When the ligand-exchange pathway from InCl<sub>3</sub> + BBr<sub>3</sub> to InBrCl<sub>2</sub> + BBr<sub>2</sub>Cl in the gas phase is calculated with PBE0-D3(BJ)//ωB97X-D3(BJ) (remark: not checked against measurements), the reaction enthalpy at 298 K is -30.3 kJ/mol.
We ran ωB97M-V//ωB97X-D3(BJ) on the ligand-exchange pathway from IrCl(CO)<sub>3</sub> + Al(C<sub>2</sub>H<sub>5</sub>)<sub>3</sub> to Ir(C<sub>2</sub>H<sub>5</sub>)(CO)<sub>3</sub> + Al(C<sub>2</sub>H<sub>5</sub>)<sub>2</sub>Cl in the gas phase (remark: not checked against measurements) and found that its reaction enthalpy at 298 K is -57.8 kJ/mol, its Gibbs energy of reaction at 100 °C and 1 bar is -62.2 kJ/mol, its Gibbs energy of reaction at 200 °C and 1 bar is -63.5 kJ/mol, its Gibbs energy of reaction at 300 °C and 1 bar is -64.8 kJ/mol and its Gibbs energy of reaction at 400 °C and 1 bar is -66.0 kJ/mol.
We ran ωB97M-V//ωB97X-D3(BJ) on the gas-phase reaction Rh(Me-amd)(CO) + HI → RhH(Me-amd)I(CO) (Me-amd: N,N'-dimethylacetamidinate) (remark: this method missed its lab check on transition metals' reaction enthalpies) and found that its reaction enthalpy at 298 K is -171.1 kJ/mol, its Gibbs energy of reaction at 100 °C and 1 bar is -114.4 kJ/mol, its Gibbs energy of reaction at 200 °C and 1 bar is -98.7 kJ/mol, its Gibbs energy of reaction at 300 °C and 1 bar is -83.1 kJ/mol and its Gibbs energy of reaction at 400 °C and 1 bar is -67.5 kJ/mol.
When the gas-phase ligand exchange Hf(CH3O)4 + GeH4 → HfH(CH3O)3 + GeH3OCH3 is calculated with r2SCAN-D4//ωB97X-D3(BJ) (remark: not checked against measurements), the reaction enthalpy at 298 K is 142.7 kJ/mol.
When the gas-phase reaction cyclo[CH2CH2CHCHCHCHCHCH] → cyclo[CH2CHCHCHCHCHCHCH] + H is calculated with r2SCAN+rVV10//PBE0-D3(BJ), the reaction enthalpy at 298 K is 213.1 kJ/mol.
We ran PBE0-D3(BJ)//ωB97X-D3(BJ) on the gas-phase silylation Hf(N(CH3)2)3Cp + SiH4 → Hf(N(CH3)2)2(SiH3)Cp + HN(CH3)2 (remark: not checked against measurements) and found that its reaction enthalpy at 298 K is 60.5 kJ/mol.
When the gas-phase abstraction V(N(CH<sub>3</sub>)<sub>2</sub>)4 + OH → V(CH<sub>3</sub>NCH<sub>2</sub>)(N(CH<sub>3</sub>)<sub>2</sub>)3 + H<sub>2</sub>O is calculated with PBE0-D3(BJ)//ωB97X-D3(BJ) (remark: the same calculation in ωB97M-V missed its lab check on transition metals' reaction enthalpies; a ground state's spin is unsure), the reaction enthalpy at 298 K is -139.4 kJ/mol.
When the gas-phase protolysis Ti(N(CH3)2)3Cp + HCOOH → Ti(N(CH3)2)3(HCOO) + CpH is calculated with PW6B95-D3(BJ)//ωB97X-D3(BJ) (remark: the same calculation in ωB97M-V missed its lab check on transition metals' reaction enthalpies), the reaction enthalpy at 298 K is -16.8 kJ/mol.